Relaxed structures from a DFT study of atomic O adsorbed on Mo(110) precovered with 1.8 CH2CHCHCH2 per nm²

They can include metastable forms and reference structures, such as a clean host or a free molecule. Learned potentials proposed many of the starting structures, and made any amorphous part.

A slab (C8H12Mo64O), relaxed in rev-vdW-DF2 with the first 32 atoms held:
85
Lattice="10.9074 0 0 -3.6358 10.2836 0 0 0 22.5" pbc="T T F"
Mo 0 0 6
Mo 2.727 0 6
Mo 5.454 0 6
Mo 8.181 0 6
Mo -0.909 2.571 6
Mo 1.818 2.571 6
Mo 4.545 2.571 6
Mo 7.272 2.571 6
Mo -1.818 5.142 6
Mo 0.909 5.142 6
Mo 3.636 5.142 6
Mo 6.363 5.142 6
Mo -2.727 7.713 6
Mo 0 7.713 6
Mo 2.727 7.713 6
Mo 5.454 7.713 6
Mo 0.909 1.285 8.226
Mo 3.636 1.285 8.226
Mo 6.363 1.285 8.226
Mo 9.089 1.285 8.226
Mo 0 3.856 8.226
Mo 2.727 3.856 8.226
Mo 5.454 3.856 8.226
Mo 8.181 3.856 8.226
Mo -0.909 6.427 8.226
Mo 1.818 6.427 8.226
Mo 4.545 6.427 8.226
Mo 7.272 6.427 8.226
Mo -1.818 8.998 8.226
Mo 0.909 8.998 8.226
Mo 3.636 8.998 8.226
Mo 6.363 8.998 8.226
Mo 7.24 2.579 10.42
Mo 9.065 5.138 10.447
Mo 0.006 7.722 10.442
Mo 2.749 0.009 10.463
Mo 8.214 0.017 10.461
Mo -0.904 2.581 10.483
Mo 1.837 2.57 10.456
Mo 4.552 2.57 10.453
Mo 0.879 5.138 10.472
Mo 3.636 5.143 10.463
Mo 6.325 5.143 10.465
Mo -2.714 7.709 10.465
Mo 2.74 7.691 10.467
Mo 5.466 7.725 10.464
Mo -3.609 10.272 10.511
Mo 1.84 10.273 10.479
Mo 3.61 1.256 12.602
Mo 6.326 1.288 12.629
Mo 9.034 1.373 12.581
Mo 0.045 3.844 12.604
Mo 2.746 3.784 12.584
Mo 5.445 3.823 12.585
Mo 8.198 3.852 12.634
Mo 1.809 6.39 12.587
Mo 7.167 6.449 12.572
Mo 0.906 8.975 12.642
Mo 0.908 1.282 12.689
Mo -0.931 6.364 12.709
Mo -1.758 8.914 12.66
Mo 3.662 9.004 12.665
Mo 4.472 6.467 12.759
Mo 6.476 9.057 12.759
O 10.323 0.509 13.873
C -1.27 4.781 14.413
H 7.496 6.306 14.54
C -2.452 6.954 14.453
H 8.642 4.246 14.638
C 3.097 6.404 14.602
C -2.736 8.397 14.634
C 2.681 8.912 14.579
C 3.291 10.252 14.56
H 1.97 6.316 14.702
H 6.181 0.781 14.775
C 3.59 7.77 14.758
H -0.468 4.187 14.91
C -1.296 6.192 14.856
H 1.599 8.801 14.86
H 7.134 8.577 14.993
H 7.842 0.118 15.149
H 3.537 5.629 15.241
H -2.061 8.982 15.284
H 4.46 7.934 15.405
H -0.57 6.574 15.579

A slab (C8H12Mo64O), relaxed in rev-vdW-DF2 with the first 32 atoms held:
85
Lattice="10.9074 0 0 -3.6358 10.2836 0 0 0 22.5" pbc="T T F"
Mo 0 0 6
Mo 2.727 0 6
Mo 5.454 0 6
Mo 8.181 0 6
Mo -0.909 2.571 6
Mo 1.818 2.571 6
Mo 4.545 2.571 6
Mo 7.272 2.571 6
Mo -1.818 5.142 6
Mo 0.909 5.142 6
Mo 3.636 5.142 6
Mo 6.363 5.142 6
Mo -2.727 7.713 6
Mo 0 7.713 6
Mo 2.727 7.713 6
Mo 5.454 7.713 6
Mo 0.909 1.285 8.226
Mo 3.636 1.285 8.226
Mo 6.363 1.285 8.226
Mo 9.089 1.285 8.226
Mo 0 3.856 8.226
Mo 2.727 3.856 8.226
Mo 5.454 3.856 8.226
Mo 8.181 3.856 8.226
Mo -0.909 6.427 8.226
Mo 1.818 6.427 8.226
Mo 4.545 6.427 8.226
Mo 7.272 6.427 8.226
Mo -1.818 8.998 8.226
Mo 0.909 8.998 8.226
Mo 3.636 8.998 8.226
Mo 6.363 8.998 8.226
Mo 8.199 0.003 10.412
Mo 0.884 5.144 10.41
Mo 0.02 7.74 10.435
Mo -0.001 0.011 10.479
Mo 2.72 -0.001 10.467
Mo 5.459 0.003 10.49
Mo 1.802 2.569 10.496
Mo 4.534 2.586 10.486
Mo 7.246 2.562 10.456
Mo 9.986 2.567 10.451
Mo 3.631 5.145 10.466
Mo -1.816 5.152 10.455
Mo 6.342 5.168 10.467
Mo -2.722 7.713 10.483
Mo 2.751 7.722 10.461
Mo 5.468 7.735 10.471
Mo 8.08 3.896 12.539
Mo 1.709 6.426 12.53
Mo 0.971 1.29 12.647
Mo 6.429 1.257 12.6
Mo 9.103 1.293 12.631
Mo 2.662 3.945 12.633
Mo -0.981 6.431 12.642
Mo 6.357 9.004 12.602
Mo -1.808 9.057 12.614
Mo 3.662 1.33 12.689
Mo -0.036 3.831 12.701
Mo 5.436 3.865 12.718
Mo 4.537 6.383 12.746
Mo 7.269 6.493 12.708
Mo 0.889 9.036 12.664
Mo 3.587 8.993 12.652
O 5.12 2.153 13.867
C -0.39 2.292 14.418
C 9.315 4.46 14.423
C 2.9 7.058 14.424
H 8.364 3.793 14.503
C 4.114 4.899 14.509
H 1.945 6.391 14.493
H 9.524 1.751 14.636
C -1.923 5.9 14.614
C 2.57 8.497 14.591
H 3.113 4.355 14.664
C -0.431 3.711 14.846
H 1.477 8.627 14.829
H 0.413 1.714 14.93
H 7.908 6.031 14.902
C 4.05 6.324 14.888
H 4.87 4.332 15.081
H -1.323 6.474 15.339
H 3.128 9.072 15.348
H 0.283 4.1 15.577
H 4.753 6.745 15.611

A slab (C8H12Mo64O), relaxed in rev-vdW-DF2 with the first 32 atoms held:
85
Lattice="10.9074 0 0 -3.6358 10.2836 0 0 0 22.5" pbc="T T F"
Mo 0 0 6
Mo 2.727 0 6
Mo 5.454 0 6
Mo 8.181 0 6
Mo -0.909 2.571 6
Mo 1.818 2.571 6
Mo 4.545 2.571 6
Mo 7.272 2.571 6
Mo -1.818 5.142 6
Mo 0.909 5.142 6
Mo 3.636 5.142 6
Mo 6.363 5.142 6
Mo -2.727 7.713 6
Mo 0 7.713 6
Mo 2.727 7.713 6
Mo 5.454 7.713 6
Mo 0.909 1.285 8.226
Mo 3.636 1.285 8.226
Mo 6.363 1.285 8.226
Mo 9.089 1.285 8.226
Mo 0 3.856 8.226
Mo 2.727 3.856 8.226
Mo 5.454 3.856 8.226
Mo 8.181 3.856 8.226
Mo -0.909 6.427 8.226
Mo 1.818 6.427 8.226
Mo 4.545 6.427 8.226
Mo 7.272 6.427 8.226
Mo -1.818 8.998 8.226
Mo 0.909 8.998 8.226
Mo 3.636 8.998 8.226
Mo 6.363 8.998 8.226
Mo 3.682 5.142 10.433
Mo -1.79 5.162 10.438
Mo 7.241 10.277 10.447
Mo 2.704 -0.001 10.456
Mo 5.411 0.007 10.461
Mo 7.28 2.549 10.463
Mo -0.902 2.585 10.462
Mo 1.842 2.575 10.467
Mo 4.546 2.589 10.457
Mo 0.939 5.132 10.478
Mo 6.381 5.132 10.49
Mo -0.001 7.719 10.475
Mo 2.733 7.704 10.474
Mo 5.469 7.714 10.476
Mo 8.165 7.726 10.455
Mo 4.549 10.278 10.473
Mo 0.8 1.271 12.56
Mo 6.34 1.254 12.587
Mo -0.847 6.42 12.583
Mo 1.813 6.441 12.593
Mo 7.337 6.371 12.615
Mo -1.828 8.994 12.636
Mo 0.928 8.98 12.628
Mo 3.566 9.003 12.589
Mo 3.6 1.234 12.714
Mo 9.024 1.319 12.729
Mo 0.079 3.907 12.678
Mo 2.729 3.852 12.664
Mo 5.435 3.874 12.652
Mo 8.208 3.855 12.685
Mo 4.57 6.391 12.68
Mo 6.364 8.944 12.669
O 4.92 8.072 13.823
C 2.042 1.846 14.434
C -0.391 9.96 14.435
H 1.085 1.19 14.528
C 7.677 1.223 14.579
C 1.737 3.294 14.605
C 7.228 3.729 14.595
C 7.81 5.082 14.6
H -1.386 9.423 14.649
H 6.553 1.122 14.694
C 8.153 2.596 14.75
H 7.053 5.878 14.814
C 3.202 1.096 14.858
H 0.665 3.455 14.891
H 6.145 3.594 14.863
H 0.407 9.379 14.948
H 8.131 0.443 15.204
H 8.717 5.236 15.199
H 2.347 3.864 15.326
H 9.023 2.761 15.396
H 3.916 1.49 15.586

A slab (C8H12Mo64O), relaxed in rev-vdW-DF2 with the first 32 atoms held:
85
Lattice="10.9074 0 0 -3.6358 10.2836 0 0 0 22.5" pbc="T T F"
Mo 0 0 6
Mo 2.727 0 6
Mo 5.454 0 6
Mo 8.181 0 6
Mo -0.909 2.571 6
Mo 1.818 2.571 6
Mo 4.545 2.571 6
Mo 7.272 2.571 6
Mo -1.818 5.142 6
Mo 0.909 5.142 6
Mo 3.636 5.142 6
Mo 6.363 5.142 6
Mo -2.727 7.713 6
Mo 0 7.713 6
Mo 2.727 7.713 6
Mo 5.454 7.713 6
Mo 0.909 1.285 8.226
Mo 3.636 1.285 8.226
Mo 6.363 1.285 8.226
Mo 9.089 1.285 8.226
Mo 0 3.856 8.226
Mo 2.727 3.856 8.226
Mo 5.454 3.856 8.226
Mo 8.181 3.856 8.226
Mo -0.909 6.427 8.226
Mo 1.818 6.427 8.226
Mo 4.545 6.427 8.226
Mo 7.272 6.427 8.226
Mo -1.818 8.998 8.226
Mo 0.909 8.998 8.226
Mo 3.636 8.998 8.226
Mo 6.363 8.998 8.226
Mo 1.835 2.596 10.43
Mo 0.889 5.164 10.447
Mo -2.717 7.735 10.437
Mo 5.47 7.693 10.445
Mo 2.714 0.005 10.49
Mo 5.453 0.002 10.476
Mo 8.164 0.013 10.474
Mo 10.872 0.016 10.455
Mo -0.915 2.589 10.458
Mo 4.567 2.55 10.46
Mo 7.284 2.56 10.474
Mo 3.624 5.143 10.475
Mo 6.34 5.143 10.472
Mo 9.064 5.165 10.476
Mo -0.013 7.726 10.453
Mo 2.738 7.699 10.493
Mo 2.644 3.895 12.545
Mo 3.562 1.3 12.608
Mo 5.432 3.782 12.587
Mo -0.07 3.91 12.582
Mo 1.77 6.415 12.596
Mo 3.664 8.917 12.587
Mo -1.813 9.031 12.605
Mo 6.309 9.008 12.566
Mo 6.317 1.248 12.686
Mo 0.894 1.305 12.677
Mo 9.119 1.271 12.744
Mo 8.164 3.837 12.652
Mo -0.91 6.4 12.652
Mo 7.267 6.433 12.686
Mo 0.877 9.022 12.685
Mo 4.567 6.358 12.752
O 2.348 9.882 13.844
C 1.089 0.416 14.627
C 2.178 1.409 14.588
C 4.963 5.032 14.582
C 7.467 5.453 14.599
C 8.553 6.446 14.6
C 5.856 10.274 14.591
C -0.289 0.911 14.75
H 5.251 3.936 14.685
H 6.155 9.188 14.696
H 3.178 0.96 14.813
C 6.093 5.942 14.76
H -1.352 5.989 14.809
H 7.697 4.385 14.855
H -2.311 9.651 14.921
H 8.606 0.144 15.221
H 2.027 2.337 15.156
H 4.088 5.187 15.225
H -2.505 7.346 15.21
H -0.438 1.808 15.362
H 5.953 6.815 15.409
